Computed values

formula	space group	theory	result
triclinic sodium cobalt oxide Na4CoO4	P-1	r²SCAN+U	electrons per atom (filled shells, Co 3d) 6.7; band centre from the valence band top (filled shells, Co 3d) -4.94 eV; electrons per atom (filled shells, O 2p) 5.2; band centre from the valence band top (filled shells, O 2p) -1.70 eV
monoclinic Ba4Pt2Ga3 intermetallic	C2/m	DFT (r2SCAN)	electrons per atom (filled shells, Ba 5p) 6.0; band centre from the Fermi level (filled shells, Ba 5p) -14.19 eV; electrons per atom (filled shells, Pt 5d) 9.2; band centre from the Fermi level (filled shells, Pt 5d) -3.25 eV; electrons per atom (filled shells, Ga 4s) 1.5; band centre from the Fermi level (filled shells, Ga 4s) -6.07 eV
orthorhombic RbN2H6Cl	Ibam	r²SCAN+rVV10	electrons per atom (filled shells, Cl 3p) 5.7; band centre from the valence band top (filled shells, Cl 3p) -0.88 eV
orthorhombic lanthanum gallium germanide La3Ga2Ge3	Cmcm	DFT (r2SCAN)	electrons per atom (filled shells, La 5d) 2.2; band centre from the Fermi level (filled shells, La 5d) -2.22 eV; electrons per atom (filled shells, La 4f) 0.2; band centre from the Fermi level (filled shells, La 4f) -1.53 eV; electrons per atom (filled shells, Ga 4s) 1.1; band centre from the Fermi level (filled shells, Ga 4s) -5.90 eV